trigonal Li2HfF6 in P-31m
functional: DFT-PBE
lattice constant a: 5.030 Å
lattice constant c: 4.668 Å
measured: a = 4.969, c = 4.637 Å (Li2ZrF6 type)